Compound; Symmetry; Case; Functional; Remark; Result
dilithium sulfide; Immm, #71; bromine replacing sulfur (Br_S), under +3.6% of biaxial strain in the (110) plane, 1 in 8; GGA-PBEsol; doubtful; "total magnetic moment per cell 0.173 μB; largest local spin magnetic moment μ_spin 0.013 μB"
Cu₂SrO₂; Fddd, #70; silver replacing strontium (Ag_Sr), 1 in 6; GGA-PBE; doubtful; total magnetic moment per cell 0.975 μB
In3Ga3As5Sb; P3m1; neutral Ga vacancy (site 2 of 3), 36-atom cell; r²SCAN+D4; doubtful: the moment doesn't fit the electron count, so bands are partly filled on this k-mesh; "total magnetic moment per cell 0.771 μB; largest local spin magnetic moment μ_spin 0.049 μB"
spinel magnesium thiochromite; -; palladium replacing chromium (Pd_Cr), 12.5% Pd; r²SCAN; -; "total magnetic moment per cell 20 μB; largest local spin magnetic moment μ_spin 3.067 μB"
Mg2SiO4; P-3m1; N substituting for O (site 2 of 2), 6.25% N; GGA-PBEsol; -; "total magnetic moment per cell 1 μB; largest local spin magnetic moment μ_spin 0.491 μB"
Be₈SbTe₇; Fmm2, #42; close pair; SCAN; -; "total magnetic moment per cell 0.000 μB; largest local spin magnetic moment μ_spin 0.000 μB"
Zr₂GeSiS₂; P-4m2, #115; neutral vacancy on the zirconium sublattice (V_Zr), 24-atom cell; WC; doubtful; "total magnetic moment per cell 0.351 μB; largest local spin magnetic moment μ_spin 0.029 μB"
Li2TaNbO6; R3; neutral Ta vacancy, 40-atom cell; GGA-PBEsol; -; "total magnetic moment per cell 5 μB; largest local spin magnetic moment μ_spin 0.790 μB"
GaInAg₂Se₄; C2, #5; neutral antisite selenium on the indium sublattice (Se_In), under +2.4% of biaxial strain in the (110) plane, 32-atom cell; GGA-PBEsol; -; "total magnetic moment per cell 0.999 μB; largest local spin magnetic moment μ_spin 0.171 μB"
boron nitride; -; tin replacing boron (Sn_B) in a sheet, 1 in 16; GGA-PBEsol; -; "total magnetic moment per cell 1 μB; largest local spin magnetic moment μ_spin 0.281 μB"
Zn3TeO6; R3; Fe substituting for Zn (site 1 of 3), 16.7% Fe; GGA-PBEsol; doubtful: the moment doesn't fit the electron count, so bands are partly filled on this k-mesh; "total magnetic moment per cell 4.2 μB; largest local spin magnetic moment μ_spin 3.486 μB"
CdZnS2; R3m; neutral Cd vacancy, 28-atom cell; MS2; doubtful: the moment doesn't fit the electron count, so bands are partly filled on this k-mesh; "total magnetic moment per cell 1.826 μB; largest local spin magnetic moment μ_spin 0.218 μB"
Cu₇NaO₄; C2/m, #12; chlorine replacing oxygen (Cl_O) (4-fold site), 1 in 8; HSEsol; doubtful; "total magnetic moment per cell 0.499 μB; largest local spin magnetic moment μ_spin 0.147 μB"
Sn₃Ti₂S₅Se₅; P3m1, #156; antimony replacing tin (Sb_Sn) (site 3 of 3), 16.7% Sb; PBE+D3(BJ); doubtful; "total magnetic moment per cell 0.282 μB; largest local spin magnetic moment μ_spin 0.069 μB"
ZrHfS₃Se; P3m1, #156; neutral vacancy on the sulfur sublattice (V_S) (site 2 of 3), 24-atom cell; PBE+D3(BJ); doubtful: the moment doesn't fit the electron count, so bands are partly filled on this k-mesh; "total magnetic moment per cell 1.115 μB; largest local spin magnetic moment μ_spin 0.121 μB"
Zr₃HfLa₄O₁₄; R-3m, #166; fluorine replacing oxygen (F_O) (next to 2 Zr), 1 in 28; GGA-PBEsol; -; "total magnetic moment per cell 1 μB; largest local spin magnetic moment μ_spin 0.216 μB"
Ge₃BrI₅; P3m1, #156; indium replacing germanium (In_Ge) (site 2 of 3), 16.7% In; GGA-PBE; doubtful; "total magnetic moment per cell 0.278 μB; largest local spin magnetic moment μ_spin 0.082 μB"
SnGeSiN₄; Pm, #6; carbon replacing nitrogen (C_N) (site 8 of 8), 12.5% C; GGA-PBEsol; -; "total magnetic moment per cell 1 μB; largest local spin magnetic moment μ_spin 0.401 μB"
ZrTiO4; I-4m2; neutral O vacancy (next to 2 Ti and 1 Zr), under +1.6% of biaxial strain in the (001) plane, 30-atom cell; RPBE; -; "total magnetic moment per cell 1.998 μB; largest local spin magnetic moment μ_spin 0.385 μB"
naquite (iron monosilicide); -; neutral antisite silicon on the iron sublattice (Si_Fe), 32-atom cell; r²SCAN; doubtful: the moment doesn't fit the electron count, so bands are partly filled on this k-mesh; "total magnetic moment per cell 10.39 μB; largest local spin magnetic moment μ_spin 1.387 μB"
wurtzite magnesium telluride; P6₃mc, #186; indium replacing magnesium (In_Mg), 1 in 18; mBJ; doubtful; total magnetic moment per cell 0.948 μB
4H-germanium carbide; P6₃mc, #186; neutral vacancy on the carbon sublattice (V_C) (site 2 of 2), under -2% of biaxial strain in the (0001) plane, 32-atom cell; HSE06+D3(BJ); doubtful; "total magnetic moment per cell 0.500 μB; largest local spin magnetic moment μ_spin 0.143 μB"
Zn₂MgO₃; P3m1, #156; silver replacing zinc (Ag_Zn) (site 4 of 4), 1 in 12; r²SCANh; doubtful; "total magnetic moment per cell 0.001 μB; largest local spin magnetic moment μ_spin 0.001 μB"
tetragonal tungstia; P4/nmm, #129; neutral vacancy on the tungsten sublattice (V_W), 32-atom cell; GGA-PBEsol; -; "total magnetic moment per cell 4 μB; largest local spin magnetic moment μ_spin 2.105 μB"
Al₄TeSe₂S; P3m1, #156; bismuth replacing selenium (Bi_Se) (site 2 of 2), 1 in 8; PBEsol+D3; doubtful; "total magnetic moment per cell 0.394 μB; largest local spin magnetic moment μ_spin 0.190 μB"
TiZrHf₂O₈; I-4, #82; neutral hydrogen in an interstitial position (Hᵢ), 24-atom cell; GGA-PBE; doubtful; "total magnetic moment per cell 1.001 μB; largest local spin magnetic moment μ_spin 0.552 μB"
orthorhombic tridymite (silicon(IV) oxide); C222₁, #20; arsenic replacing oxygen (As_O) (site 2 of 3), 12.5% As; GGA-PBE; -; "total magnetic moment per cell 1 μB; largest local spin magnetic moment μ_spin 0.329 μB"
lithium trichlorostannate; R3c, #161; neutral antisite lithium on the tin sublattice (Li_Sn), 30-atom cell; GGA-PBE; doubtful; "total magnetic moment per cell 1 μB; largest local spin magnetic moment μ_spin 0.303 μB"
reidite (ZrSiO4); I41/a; Ta substituting for Zr, 1 in 4; PW91; -; "total magnetic moment per cell 1 μB; largest local spin magnetic moment μ_spin 0.730 μB"
TiO2-II; Pbcn; Cl substituting for O, 1 in 16; r²SCAN+rVV10; -; "total magnetic moment per cell 1 μB; largest local spin magnetic moment μ_spin 0.294 μB"
3C-SiC; F-43m; In substituting for Si, 1 in 16; GGA-PBE; doubtful; "total magnetic moment per cell 0.302 μB; largest local spin magnetic moment μ_spin 0.022 μB"
Sn₂S₃Se; P3m1, #156; arsenic replacing sulfur (As_S) (site 2 of 3), under +1% of biaxial strain in the (0001) plane, 1 in 12; PBE+D3(BJ); doubtful; "total magnetic moment per cell 0.100 μB; largest local spin magnetic moment μ_spin 0.015 μB"